Within SevenNet-0 (machine-learned potential), a (100)-oriented tetragonal ordered ZnSn0.5Ge0.5As2 surface (I-4) (slab thickness = 11.5 Å) is found to have a surface energy per unit area of 0.53 J/m^2.
Within r²SCAN+D3(BJ), a (100)-oriented D0a TiCu3 surface (slab thickness = 8.5 Å) is found to have a surface energy per unit area of 2.47 J/m^2.
a (001)-oriented monoclinic BaAgI3 surface (C2/m) (slab thickness = 15.2 Å) was studied in DFT-PBEsol, where its surface energy per unit area equals 0.16 J/m^2.
Within optPBE-vdW, a (100)-oriented tetragonal BaCoRhGe2 surface (I-4m2) (slab thickness = 8.1 Å) (remark: doubtful: it includes the strain energy of another functional's geometry) is found to have a surface energy per unit area of 1.15 J/m^2.
Within DFT-PBEsol, a (11-20)-oriented trigonal copper gallium telluride surface (P3m1) (slab thickness = 6.4 Å) is found to have a surface energy per unit area of 0.31 J/m^2.
Within DFT-PBEsol, a (010)-oriented orthorhombic Ti3MoGa2 surface (Cmmm) (slab thickness = 12.9 Å) is found to have a surface energy per unit area of 1.82 J/m^2.
Within DFT-PBEsol, a (0001)-oriented hexagonal Mg3Zr4 surface (P63/m) (slab thickness = 9.9 Å) is found to have a surface energy per unit area of 1.31 J/m^2.
Within BEEF-vdW, a (010)-oriented orthorhombic ordered Sc0.4In0.4Ga0.2N surface (Immm) (slab thickness = 9.1 Å) (remark: doubtful: it includes the strain energy of another functional's geometry) is found to have a surface energy per unit area of 0.82 J/m^2.
Within DFT-r2SCAN, a (100)-oriented monoclinic Rh2Pt5 surface (C2/m) (slab thickness = 8.6 Å) is found to have a surface energy per unit area of 2.30 J/m^2.
a (11-20)-oriented rhombohedral Mg3TiRh4 surface (R-3m) (slab thickness = 4.3 Å) was studied in DFT-r2SCAN, where its surface energy per unit area equals 1.77 J/m^2.
a (110)-oriented tetragonal Ta2Nb2Mn surface (I4/mmm) (slab thickness = 8.9 Å) was studied in DFT-HSE06 (remark: doubtful: it includes the strain energy of another functional's geometry), where its surface energy per unit area equals 2.66 J/m^2.
Within r²SCAN+D3(BJ)-ATM, a (100)-oriented monoclinic PtCuAl4 surface (C2/m) (slab thickness = 13.4 Å) is found to have a surface energy per unit area of 1.55 J/m^2.
Within r²SCAN+SOC, the (110) surface of Heusler YAu2In (Fm-3m) (9.7 Å film) is found to have a surface energy per unit area of 1.04 J/m^2.
a (11-20)-oriented rhombohedral SrCaNF surface (R3m) (slab thickness = 5.4 Å) was studied in DFT-PBEsol, where its surface energy per unit area equals 1.15 J/m^2.
a (100)-oriented tetragonal ScRhCu2 surface (I4/mmm) (slab thickness = 7.3 Å) was studied in DFT-HSE06 (remark: doubtful: it includes the strain energy of another functional's geometry), where its surface energy per unit area equals 1.77 J/m^2.
Within HSEsol, a (010)-oriented monoclinic Ca2RhGeSn surface (C2/m) (slab thickness = 4.4 Å) (remark: doubtful: it includes the strain energy of another functional's geometry) is found to have a surface energy per unit area of 1.10 J/m^2.